TiPd6Bi intermetallic (space group P4/mmm), neutral Ti antisite on the Bi site (TiBi), 32-atom simulation cell by HSE06 => density of electronic states g(E) within roughly 0.4 eV on either side of the Fermi level 0.310 states/eV per atom
hafnium zirconium carbide Hf4Zr3C7 (space group Cm), B-on-C substitution (BC) (site 4 of 7), substitution level 1/21 by HSE06 => density of electronic states g(E) within roughly 0.4 eV on either side of the Fermi level 0.127 states/eV per atom
MgSc3Pt2 intermetallic (space group Pmc21), Zr-on-Sc substitution (ZrSc) (site 1 of 3), substitution level 1/12 by r2SCAN-L => density of electronic states g(E) within roughly 0.4 eV on either side of the Fermi level 0.815 states/eV per atom
strontium ruthenium copper oxide SrRuCuO5 (space group C2/c), neutral Cu-site vacancy (VCu), 32-atom simulation cell by r2SCAN+SOC => density of electronic states g(E) within roughly 0.4 eV on either side of the Fermi level 0.586 states/eV per atom